[HSE06 on r2SCAN geometries] amorphous In-Ga oxide (In:Ga = 1:5), Ga atom (bonded to 4 O; 3.42 Å from the defect) at interstitial H (charge -1; as a hydroxyl; nearest metals Ga at 2.4 Å, In at 2.6 Å, Ga at 2.6 Å, Ga at 2.9 Å and In at 3.2 Å) (remark: such values missed their lab check; a learned potential made the glass; metals trap two of the electrons, and in HSE06 such forms are almost never as stable as charge +1; includes a lasting rearrangement of the glass): ⁷¹Ga quadrupolar coupling constant C_Q = -10.0 MHz
[r2SCAN] indium gallium oxide (amorphous, 1 In per 2 Ga), Ga atom (bonded to 4 O at 1.79 to 1.92 Å), pristine structure from quench run 7 (remark: such values missed their lab check; a learned potential made the glass): ⁷¹Ga quadrupolar coupling constant C_Q = 30.2 MHz, quadrupolar asymmetry parameter η_Q = 0.30
[r2SCAN] amorphous In-Ga-Zn oxide (In:Ga:Zn = 1:4:1), Ga atom (bonded to 4 O at 1.81 to 1.93 Å), defect-free, quenched sample 5 (remark: such values missed their lab check; a learned potential made the glass): ⁷¹Ga quadrupolar coupling constant C_Q = -12.8 MHz, quadrupolar asymmetry parameter η_Q = 0.55